Compound, Space group, Case, Functional, Remark, Result
Ce2Ir3PdSi4, P-4m2, under 7.5 GPa pressure, r2SCAN, "doubtful: the average over energy may be far from the value at the Fermi level itself, and can even change the other way", mean density of states in a window of roughly ±0.2 eV centred on E_F 0.778 states/eV per atom
In4AgAl3, P4/mmm, -, PBEsol, -, mean density of states in a window of roughly ±0.2 eV centred on E_F 0.396 states/eV per atom
Ir3B2, Imma, -, BEEF-vdW, -, mean density of states in a window of roughly ±0.2 eV centred on E_F 0.365 states/eV per atom
CeZnPO, R-3m, -, r2SCAN, -, mean density of states in a window of roughly ±0.2 eV centred on E_F 0.310 states/eV per atom; spin polarisation of the electronic states near the Fermi level 99.42 %; maximum local spin moment 0.928 Bohr magnetons
NpPt, Cmcm, +2% biaxial strain in the (001) plane, optB88-vdW, -, mean density of states in a window of roughly ±0.2 eV centred on E_F 3.485 states/eV per atom; average Fermi velocity 1.128 10⁵ m/s; spin polarisation of the electronic states near the Fermi level 82.02 %; maximum local spin moment 3.674 Bohr magnetons
Ca2YTe3, P-3m1, -, TM, -, mean density of states in a window of roughly ±0.2 eV centred on E_F 0.276 states/eV per atom
Hf2PdNi3Al2, P3m1, uniaxially strained by -0.5% along [11-20], PBEsol, -, mean density of states in a window of roughly ±0.2 eV centred on E_F 0.598 states/eV per atom; total energy per atom referenced to zero strain 0.244 meV atom⁻¹; uniaxial stress (tension positive) -0.929 GPa
SrRuAl2, Cmcm, -, SCAN+rVV10, -, mean density of states in a window of roughly ±0.2 eV centred on E_F 0.690 states/eV per atom